Computed values

We ran PBE0-D3(BJ) on the gas-phase reaction CI → C + I and found that its length of the C-I bond to the dissociating ligand before dissociation is 2.020 angstrom, its total Mayer-Wiberg bond order to the leaving ligand is 1.71, its relaxed force constant (1/compliance constant) of the scissile bond is 274 N/m, its Bader fragment charge of the leaving ligand before dissociation is 0.20 e and its vertical bond dissociation energy, electronic energy only is 303 kJ mol⁻¹.

When bis(acetylacetonato)dioxomolybdenum adsorbed on a full inhibitor layer of butanethiol (bound by BuSH → C4H9S* + ½ H2; 5.9 per nm²), less one molecule per cell, on clean (110) surface of molybdenum (supercell area of 1.54 nm²) is calculated with r2SCAN+rVV10, the minimum interatomic distance between O of the adsorbed molecule and H of the inhibitor layer is 2.39 angstrom, the precursor Mo height relative to the top of the undisturbed layer (highest heavy atom) is 1.7 angstrom and the Q_Bader(adsorbate) is -0.34 e.

We ran GGA-PBEsol on H atoms dispersed at random in the lattice interstices of AlIr (space group Pm-3m, #221) (11.8 defects per 100 lattice sites) (remark: a cell changed shape, which a film might not allow; not fully relaxed) and found that its RMS atomic displacement from lattice sites is 0.14 angstrom, its largest principal strain against the perfect crystal at equal volume (in any cell, uncertain by up to 2 points) is 7.1 %, its mean number of aluminum neighbours around an interstitial is 2.7 and its mean number of iridium neighbours around an interstitial is 2.

We ran r²SCAN on slip by 1/6[11-2] on (111) in Pt (space group Fm-3m) (under 2% compressive biaxial strain in the plane) (remark: not checked against measurements; the energy rises all the way to the end) and found that its unstable SFE with out-of-plane relaxation only is 242 mJ/m² and its fractional slip displacement at the energy maximum, relaxed only along the plane normal is 1.

When gaseous PHCl (name: chlorohydridophosphorus) is calculated with ωB97M-V without VV10//ωB97X-D3(BJ) (remark: not checked against measurements), the α_iso (static, electronic) is 6.25 Å³.

We ran r2SCAN+rVV10 on layered hexagonal phase of GaN with an yttrium cation fraction of 16.7%, constrained to stay flat (in-plane lattice fixed to that of wurtzite (0001) at -1% biaxial strain, one Ga40Y8N48 special quasirandom structure) and found that its average Bader charge of Ga is 1.65 e, its average Bader charge of Y is 2.00 e and its average Bader charge of N is -1.71 e.

We ran HSE06 on the arsenic interstitial (As_i) in 1T-HfS2 and found that its d_NN(As–S) at q = +1 is 2.64 angstrom and its d_NN(As–S) at q = -1 is 2.21 angstrom.

When anatase TiO2(101) after O-to-F exchange of 7.8 O atoms/nm² (2 F per O removed), starting from the clean surface (cell area 1.16 nm²) is calculated with r2SCAN+rVV10 (remark: a rebuilt layer, which a real surface needn't reach), the no. of broken back bonds (whole cell) is 1.

When a surface Al atom (bonded to 6 Ni and 2 Al, and to Cl of the adsorbate; 0.2 Å above the adsorbate-free surface's top heavy atom; one of 4 alike) beside intact adsorbed WCl5 on bare NiAl(110) (coverage 1.08 per nm²) is calculated with r2SCAN ΔSCF on r2SCAN+rVV10 geometries (remark: its lab check passed, but had no case like this), the initial-state contribution to the substrate-referenced aluminum 2p3/2 binding-energy shift is 0.54 eV.

We ran RPBE//r2SCAN+rVV10 on the etch step *Hf + *OH + HI(g) → *Hf-I + H2O(g) (HI turning OH into H2O) on hydroxylated monoclinic HfO2(-111) with 2.3×10¹⁴ terminal and 2.3×10¹⁴ bridging OH/cm² (cell area 1.31 nm²) (remark: not checked against measurements; no saddle was found; the barrier from the intact adsorbed state is unknown) and found that its overall barrier height with desorption, max(E_j − E_i) for state j after state i is 0.48 eV.

When wurtzite-structure GaN containing 12.5 at.% calcium and 12.5 at.% tin relative to total cations (fully relaxed, single Ga36Ca6Sn6N48 SQS, single domain) is calculated with r2SCAN+rVV10, the clamped-ion contribution to the piezoelectric constant e33 is -0.73 C/m², the e33 (internal-strain contribution) is 1.83 C/m² and the clamped-ion elastic constant C33 is 386 GPa.

When In on Al's site near the interface of amorphous Al2O3 on amorphous InGaZnO4 (0.8 Å into the amorphous Al2O3 from interface 1, at a site bonded to 4 O) is calculated with HSE06 (remark: one site in one model), the net spin moment, q = 0 is 0.00 μB, the shortest bond distance from the In atom, to a neighbouring O, charge state 0 is 2 angstrom and the IAO partial charge on In (charge state 0) is 1.31 e.

We ran one-shot HSE06 on r2SCAN+rVV10 orbitals and geometries on a free-standing (101) film of 5 cation layers cut from tetragonal (P42/nmc) Hf0.5Zr0.5O2 (indexed on a 3.6 × 3.6 × 5.2 Å cell, Hf and Zr in alternate planes, 1×2 cell, bare) (remark: not checked against measurements; the k-mesh can miss a band edge) and found that its bulk-referenced EA on the higher-vacuum-level side of the slab is 2.27 eV and its bulk-referenced electron affinity (lower-vacuum-level side) is 2.24 eV.

We ran HSE06 on a vacancy of B next to interstitial H in h-BN (space group P63/mmc) (at the measured lattice, charge 0, spin 1, about C2v symmetry, nucleus: N with 3 B at 1.44 to 1.45 Å, 2.36 Å from the atom with the most spin, mean of 2 alike, the higher in isotropic coupling's size of 2 such) and found that its nitrogen-14 hyperfine interaction tensor eigenvalue closest to zero is 5.39 MHz, its principal component of A(¹⁴N) with the second-largest magnitude is 5.41 MHz, its largest-magnitude principal value of the ¹⁴N hyperfine tensor is 9.99 MHz and its part of the ¹⁴N hyperfine constant a_iso due to core-electron spin polarization is -1.30 MHz.

We ran r²SCAN on an O atom (bonded to 1 In and 2 Zn; 3.62 Å from the defect) at interstitial H (charge +1; as a hydroxyl; nearest metals Zn at 2.5 Å, Ga at 2.5 Å, In at 2.6 Å, Zn at 2.6 Å and In at 2.9 Å) in amorphous-phase InGaZnO4 (remark: such values missed their lab check; a learned potential made the glass; includes a lasting rearrangement of the glass) and found that its ¹⁷O quadrupolar coupling constant C_Q is 6.25 MHz and its asymmetry parameter of the nuclear quadrupole interaction is 0.65.

We ran binary-encounter-Bethe (BEB) theory on Hartree-Fock orbitals with an ωB97M-V threshold on gaseous ZnH(NHtBu) (name: (tert-butylamido)hydridozinc) (remark: not checked against measurements) and found that its total electron ionization (EI) cross-section maximum is 16.1 Å² and its electron ionization (EI) cross-section peak energy is 78 eV.

We ran r2SCAN-D4//ωB97X-D3(BJ) on the gas-phase dissociation InMe3(CO) → InMe3 + CO (remark: not checked against measurements) and found that its bond dissociation energy (BDE) at 0 K is 0.19 eV.

We ran r2SCAN+rVV10//rev-vdW-DF2 on the elementary step *EtCp + *O → *cyclo[C(CHCH3)CHCHCHCH] + *OH over Ru(0001) (remark: not checked against measurements) and found that its Δ_rE for separately adsorbed species is 0.13 eV.

When Ti–N bond scission by NH3(aq) in the Ti(OH)3-NHTi(OH)3 cluster model of an oxidized Ti nitride surface (3 extra explicit H2O, [etchant] = 1 M, incoming ligand coordinates to the metal first) is calculated with r2SCAN-D4/SMD//B3LYP-D4 (remark: this method missed its lab check; includes the metal's uptake of water; the metal may hold too few waters; forms with a further bridge, which can be much lower, were left out), the G_rel of the reactant complex (RC) at 25 °C, with the infinitely separated reactants set to zero is -34.3 kJ mol⁻¹, the ΔG_TS1 relative to the sum of the isolated reactants (Ti–N bond making, T = 25 °C) is 11.3 kJ mol⁻¹, the ΔG of the intermediate vs. separated reactants (bond intact, new ligand other than H2O on the metal, 25 °C) is -22.7 kJ mol⁻¹, the Gibbs free energy of TS2 (Ti–N bond cleavage) relative to the separated reactants at 25 °C is -5.4 kJ mol⁻¹ and the Gibbs free energy change from the separated reactants to the product complex at 25 °C is -68.4 kJ mol⁻¹.

We ran ωB97M-V/SMD//B3LYP-D4 on aqueous-phase scission of the silicon–oxygen bond in SiF3-OSi(OH)F2 (a molecular model for SiO2) by the HF2⁻ ion (3 added explicit waters, c(etchant) = 1 mol/L, along the associative path) (remark: this method missed its lab check) and found that its electronic energy of the pre-reaction complex with respect to the separated reactants is -48.3 kJ mol⁻¹, its TS1 electronic energy relative to infinitely separated reactants (Si-F bond forming, 2 H transfers) is -47.9 kJ mol⁻¹, its electronic energy of the first intermediate (adduct) relative to the separated reactants is -111.1 kJ mol⁻¹, its electronic energy of the second transition state relative to the separated reactants (Si-F forms and H transfer) is -102.1 kJ/mol, its electronic energy of the second reaction intermediate (adduct) measured from the reactants at infinite separation is -136.5 kJ mol⁻¹ and its electronic energy of TS3 (Si–O bond cleavage and H transfer) relative to separated reactants is -119.9 kJ mol⁻¹.

When the bond scission of adsorbed CH2CNH that gives CHCNH* and H* on rhodium (111) is calculated with rev-vdW-DF2 (remark: this method missed its lab check), the forward activation barrier from the adsorbed reactant is 0.72 eV and the E_TS relative to the gas-phase reactant is -1.66 eV.

When the product complex of the gas-phase protolysis ZrF4 + HI → ZrF3I + HF (singlet) is calculated with ωB97M-V//ωB97X-D3(BJ) (remark: not checked against measurements), the relative enthalpy at 298 K (vs. separated reactants) is 3.9 kJ mol⁻¹.

When Ge2Sc (space group Cmcm, #63) (structure optimized with r2SCAN, axes chosen so that b > a > c) is calculated with r2SCAN + spin-orbit coupling + Boltzmann transport with a constant mean free path (remark: the same calculation in r2SCAN missed its lab check; a component's sign depends on the scattering that is assumed; so anisotropic that a polycrystal's value can lie far from the mean), the ordinary Hall coefficient for B ∥ a and ω_cτ ≪ 1 at 295 K (R_H < 0 for electrons) is 1.33 ×10⁻¹⁰ m³/C, the ordinary R_H (B ∥ b, B → 0, 295 K) is 0.913 ×10⁻¹⁰ m³/C, the low-field ordinary Hall coeff. (295 K, B ∥ c, n-type negative) is 3.71 ×10⁻¹⁰ m³/C and the ordinary Hall coefficient R_0 in the weak-field limit at 295 K, averaged over directions (negative for electron-like carriers) is 1.99 ×10⁻¹⁰ m³/C.

We ran rev-vdW-DF2//r2SCAN+rVV10 on H2 adsorbed on a full inhibitor layer of butanal (bound by butanal + H* → C4H9O*; 3.0 per nm²) on hydroxylated monoclinic ZrO2(-111) facet bearing 4.5 bridging OH groups per square nanometer (supercell area of 1.33 nm²) (remark: r2SCAN+rVV10 missed its lab check on layers' densities and losses; the reference surface relaxed to a lower form) and found that its molecular adsorption energy (negative if bound) is -0.10 eV.